Simulation summary

crystal; symmetry; system; method; remark; result
cubic AsPtSb; P2_13; (001) slab, thickness t = 12.4 Å; HSE06; doubtful: it includes the strain energy of another functional's geometry; surface formation energy 1.0 J/m^2
rhombohedral CHf2In; R3m; (11-20) slab, thickness t = 6.6 Å; r2SCAN; -; workfunction 3.5 eV
monoclinic AsGa2In2P3; Cm; Pb_In (next to 4 P), 1 in every 8 substituted; r2SCAN+rVV10; doubtful: the moment doesn't fit the electron count, so bands are partly filled on this k-mesh; "net spin magnetisation per cell 0.653 μB; highest spin magnetic moment among all atomic sites 0.119 μB"
Pt2Rh; -; slab cut parallel to the (001) plane, about 12 Å thick, with palladium in place of the outermost platinum; r2SCAN; -; workfunction 5.1 eV
tetragonal CaCs2I4; I4/mmm; Cl_I (2-fold site), 1 in every 20 substituted; r2SCAN; -; "calculated largest energy gap near the Fermi level 4.279 eV; calculated gap between the highest occupied and lowest unoccupied levels 4.279 eV"
HfZr3CN3; P4mm; W substituting for Zr (next to 6 N), 1 in 12; HSE12; -; density of states within about 0.4 eV of the Fermi energy 0.225 states/eV per atom
rhombohedral Ag3As2FrRb2; R-3m; Se_As, 1 in every 8 substituted; r2SCAN; doubtful; energy of substitution -0.1 eV
rhombohedral C2MoTaV; R3m; -; r2SCAN+SOC; -; density of states within about 0.4 eV of the Fermi energy 0.577 states/eV per atom
trigonal H6MnNaRb2; P-3m1; -; PBEsol; -; "elastic constant C44 4.42 GPa; Poisson's ratio ν_H in the Hill approximation 0.231; polycrystalline longitudinal elastic wave velocity v_l 3.118 km s⁻¹; shear sound speed (polycrystalline) 1.844 km s⁻¹; elastic Debye temperature θ_D 235.5 K"
monoclinic Ga3InP3Sb; Pm; neutral In_P (next to 4 Ga), 32-atom cell, μ_i = μ_i(pure element); LDA; doubtful: it includes the strain energy of another functional's geometry; E_f 1.5 eV
cubic AuInLaSr; F-43m; Ba_La, 1 in every 8 substituted; r2SCAN; -; density of states within about 0.4 eV of the Fermi energy 0.643 states/eV per atom
orthorhombic Cd8S5SeTe2; Pmm2; -; PBEsol; doubtful; hole effective mass m_h* harmonically averaged over directions 0.186 m₀
tetragonal CGe6Si3; I-4m2; B_C, 1 in every 5 substituted; HSE06; -; energy of substitution -1.3 eV
monoclinic BiS2Sb3Te4; Pm; -; PET-OMat-S+D3(BJ) (machine-learned potential); -; formation energy from the elements -0.2 eV per atom
monoclinic BaCaCd4Sr2; Pm; -; HSE06; -; volume 39 Å3/atom
Co3PtNi2; -; (001) film, about 10 Å thick; r2SCAN; doubtful; spin polarization near E_F -70.12 %
monoclinic Mg3S5SeZn3; Cm; (010) slab, thickness t = 5.9 Å; PBEsol; -; calculated minimum direct band gap 2.598 eV
orthorhombic As5Ga6InP2; Imm2; neutral v_Ga (site 5 of 6), 28-atom cell, μ_i = μ_i(pure element); PBEsol; -; E_f 3.7 eV
Zr2Ni2Sb; P4/mbm; (100) surface, 10.2 Å film; PBEsol; -; workfunction 3.6 eV
monoclinic Al4As8GaIn3; Pm; B_Al (site 2 of 4), 12.5% B-doped; HSE06; -; "unit-cell parameter a 8.176 angstrom; length of lattice vector b 4.086 angstrom; cell length c 12.24 angstrom; average of the 4 shortest interatomic distances from the doping site 2.173 angstrom; relative change in volume per atom -3.025 %"
VSn; P6/mmm; -; HSE06; -; density of states within about 0.2 eV of the Fermi energy 0.471 states/eV per atom
Zr3SiO; Cmcm; (100) surface, 7.0 Å film; optPBE-vdW; doubtful: it includes the strain energy of another functional's geometry; surface formation energy 2.0 J/m^2
tetragonal Ir2Ta; I4_1/amd; -; HSE06; -; density of states within about 0.4 eV of the Fermi energy 0.327 states/eV per atom
orthorhombic LaTe4Y3; Cmmm; neutral v_Te (next to 1 La and 5 Y), 48-atom cell, μ_i = μ_i(pure element); PET-OMAD-S (machine-learned potential); -; E_f 3.2 eV
SrAu2Zn2; I4/mmm; (100) surface, 6.3 Å film; PBEsol; -; workfunction 3.7 eV
monoclinic CGa2Mn2Sc2; C2/m; (100) slab, thickness t = 8.7 Å; HSE06; -; calculated band gap 0.0 eV
orthorhombic BiGaMg2N4; Pmc2_1; -; optB88-vdW; doubtful: it includes the strain energy of another functional's geometry; formation energy from the elements -0.4 eV per atom
Ba8Au2AgP; P2/m; neutral N interstitial, 24-atom cell; PBEsol; -; density of states within about 0.4 eV of the Fermi energy 0.764 states/eV per atom
Hf2ZrC3; I4/mmm; (110) surface, 4.6 Å film; LDA; doubtful; workfunction 3.2 eV
orthorhombic AgGaS2; Pna2_1; (010) slab, thickness t = 11.9 Å; GAM; -; electron affinity 4.0 eV
tetragonal Ni2ScZr2; P4/mbm; (101) slab, thickness t = 10.4 Å; PBEsol; -; workfunction 3.6 eV
RbPS3; Immm; neutral S-on-P antisite, 40-atom cell; HSE06; -; "calculated largest energy gap near the Fermi level 1.294 eV; calculated gap between the highest occupied and lowest unoccupied levels 1.240 eV; net spin magnetisation per cell 1 μB; highest spin magnetic moment among all atomic sites 0.228 μB"